Computed values

Compound; Symmetry; System; Functional; Remark; Result; lab value
cubic perovskite CaZrO3; -; -; r2SCAN; -; electron effective mass 0.53 m₀; -
MgCoO2; R-3m, #166; -; rigid-ion Morse (force field); -; "elastic stiffness coefficient c44 92.55 GPa; Poisson's ratio (Hill) 0.252; longitudinal sound velocity vl (polycrystalline) 7.651 km/s; aggregate shear-wave velocity VS 4.408 km/s; elastic-constant Debye temperature TD 687.1 K"; -
MgZnO2; Pmn21, #31; -0.5% biaxial strain in the (001) plane; PBE+D3(BJ); -; V/N 12.6 Å^3/atom; -
NbV3S4Se4; P3m1; -; PBE+D3(BJ); -; "N(E) within ~0.4 eV of EF 0.505 states/eV per atom; spin polarization P close to the Fermi level -12.61 %; largest on-site spin moment 0.817 Bohr magnetons"; -
TlAlF4; P4/mmm, #123; +3% uniaxial strain along [001]; PET-OMAD-S (machine-learned potential); -; "ΔE vs. the undeformed cell 2.726 meV per atom; σ (uniaxial, tension positive) 2.054 GPa"; -
Cd2PCl; R3m, #160; +1.6% biaxial strain in the (0001) plane; PBEsol; -; "ΔE vs. the undeformed cell 4.026 meV per atom; average in-plane stress (tensile positive) 1.607 GPa"; -
LiMoPO5; Pnma, #62; +1% biaxial strain in the (100) plane, other dimensions held; LDA; -; magnetic moment 0.20 μB per atom; -
HfPtSe3Te; P3m1; +2% biaxial strain in the (0001) plane; optB88-vdW; -; "N(E) within ~0.2 eV of EF 0.148 states/eV per atom; ΔE vs. the undeformed cell 8.372 meV per atom; average in-plane stress (tensile positive) 2.550 GPa"; -
Sn6MgZnO8; -; atomically thin sheet, +2% biaxial strain in its plane; CHGNet 0.3.0 (machine-learned potential); -; "ΔE vs. the undeformed cell 4.261 meV per atom; average in-plane stress (tensile positive) 0.923 N/m"; -
GaBP2; P3m1, #156; -; PBE+D3(BJ); without LO-TO splitting; highest phonon wavenumber at q = 0 (without LO–TO splitting) 712 1/cm; -
Sr3HfZrO7; I4mm; -; SevenNet-l3i5 (machine-learned potential); -; E_form -3.19 eV per atom; -
MgZnSSe; P3m1, #156; -1.5% biaxial strain in the (0001) plane; HSE06@PBE; -; calculated bandgap 2.62 eV; -
Ge2VSbTe5; P3m1, #156; -; rev-vdW-DF2; -; "length of lattice vector a 4.160 angstrom; unit-cell edge length c 16.67 angstrom; mass per unit volume 6.355 g/cc; ⟨dNN⟩ 2.876 angstrom; smallest first-neighbour distance of vanadium 2.764 angstrom; distance from vanadium to the furthest atom in its first coordination sphere 2.861 angstrom"; -
L12 PtFe3; Pm-3m; -; PBE; -; calculated bandgap 0.00 eV; -
CuScO2; P63/mmc, #194; on the lattice of CuGaO2; r2SCAN; -; calculated bandgap 2.22 eV; unstrained CuScO2 (phase not stated): optical gap 3.3 eV
PbSi3Ge4; P3m1, #156; -4.5% biaxial strain in the (0001) plane, other dimensions held; PBEsol; -; "⟨dNN⟩ 2.376 angstrom; smallest first-neighbour distance of germanium 2.334 angstrom; distance from germanium to the furthest atom in its first coordination sphere 2.661 angstrom"; -